DFT results

crystal & case & functional & remark & initial-state O 1s binding-energy shift (relative to its element's mean in the defect-free film) [eV] & initial-state O 1s binding-energy shift (relative to the same atom without the defect) [eV] \\
\hline
low-density amorphous InGaZnO$_{4}$ (5.53 g/cm³) & O atom (bonded to 1 Ga and 3 Zn; 2.78 Å from the defect) at an O vacancy (charge 0; the missing O was bonded to 2 In and 1 Ga; nearest metals In at 1.5 Å, Ga at 1.7 Å, In at 2.5 Å, Zn at 3.2 Å and In at 3.5 Å) & DFT-r2SCAN & not checked against measurements; a learned potential made the glass; with the core hole its sign may differ & 0.10 & -0.06 \\
amorphous indium gallium zinc oxide with an atomic ratio of In:Ga:Zn = 5:1:6 & O atom (bonded to 3 In and 1 Zn; 3.16 Å from the defect) at interstitial H (charge -1; as a hydroxyl; nearest metals In at 2.6 Å, Zn at 2.6 Å, In at 2.7 Å, Zn at 2.7 Å and In at 2.8 Å) & DFT-r2SCAN & not checked against measurements; a learned potential made the glass; the structure isn't a minimum in HSE06; it may ionize in a larger cell; metals trap two of the electrons, and in HSE06 such forms are almost never as stable as charge +1; without the cell's charged background, about 0.2 eV higher per unit of positive charge; with the core hole its sign may differ & 0.19 & -0.21 \\
amorphous indium gallium zinc oxide with an atomic ratio of In:Ga:Zn = 3:2:1 & O atom (bonded to 2 In and 2 Ga; 3.96 Å from the defect) at an O vacancy (charge 0; the missing O was bonded to 3 In and 1 Ga; nearest metals Ga at 1.4 Å, In at 1.8 Å, In at 2.3 Å, In at 2.9 Å and Ga at 3.7 Å) & DFT-r2SCAN & not checked against measurements; a learned potential made the glass; the structure isn't a minimum in HSE06; with the core hole its sign may differ & 0.44 & 0.02 \\
amorphous indium gallium zinc oxide with an atomic ratio of In:Ga:Zn = 3:1:2 & O atom (bonded to 3 In; 3.76 Å from the defect) at interstitial H (charge -1; as a hydroxyl; nearest metals Ga at 2.4 Å, In at 2.6 Å, In at 2.7 Å, Zn at 3.3 Å and In at 3.6 Å) & DFT-r2SCAN & not checked against measurements; a learned potential made the glass; it may ionize in a larger cell; metals trap two of the electrons, and in HSE06 such forms are almost never as stable as charge +1; without the cell's charged background, about 0.2 eV higher per unit of positive charge; with the core hole its sign may differ & -0.65 & -0.19 \\
In-Zn-O in the amorphous phase (In:Zn at. ratio 1:1) & O atom (bonded to 4 In; 3.03 Å from the defect) at interstitial H (charge -1; as H on metal; nearest metals In at 1.8 Å, Zn at 1.9 Å, In at 2.5 Å, In at 2.8 Å and Zn at 2.8 Å) & DFT-r2SCAN & not checked against measurements; a learned potential made the glass; usually not the lowest form at this charge; without the cell's charged background, about 0.2 eV higher per unit of positive charge; with the core hole its sign may differ & 0.07 & -0.27 \\
amorphous indium gallium zinc oxide with an atomic ratio of In:Ga:Zn = 1:1:2 & O atom (bonded to 2 In and 1 Ga; 2.91 Å from the defect) at an O vacancy (charge +2; the missing O was bonded to 1 In, 1 Ga and 2 Zn; nearest metals Zn at 2.4 Å, In at 2.4 Å, Zn at 2.6 Å, Ga at 2.8 Å and Ga at 3.6 Å) & DFT-r2SCAN & not checked against measurements; a learned potential made the glass; includes a lasting rearrangement of the glass; without the cell's charged background, about 0.2 eV higher per unit of positive charge; with the core hole its sign may differ & -0.83 & 0.24 \\
amorphous indium gallium zinc oxide with an atomic ratio of In:Ga:Zn = 2:1:2 & O atom (bonded to 1 In, 1 Ga and 1 Zn; to 1 In, 1 Ga and 2 Zn without the defect; 2.84 Å from the defect) at an O vacancy (charge +2; the missing O was bonded to 1 In, 1 Ga and 1 Zn; nearest metals Zn at 2.3 Å, Ga at 2.7 Å, In at 3.0 Å, In at 3.1 Å and Ga at 3.4 Å) & DFT-r2SCAN & not checked against measurements; a learned potential made the glass; without the cell's charged background, about 0.2 eV higher per unit of positive charge; with the core hole its sign may differ & -0.23 & -0.07 \\
Ga-Zn-O in the amorphous phase (Ga:Zn at. ratio 1:1) & O atom (bonded to 1 Ga and 2 Zn; 3.73 Å from the defect) at interstitial H (charge -1; as a hydroxyl; nearest metals Ga at 2.2 Å, Ga at 2.4 Å, Zn at 2.4 Å, Zn at 2.6 Å and Zn at 2.7 Å) & DFT-r2SCAN & not checked against measurements; a learned potential made the glass; metals trap two of the electrons, and in HSE06 such forms are almost never as stable as charge +1; includes a lasting rearrangement of the glass; without the cell's charged background, about 0.2 eV higher per unit of positive charge; with the core hole its sign may differ & -0.37 & -0.15 \\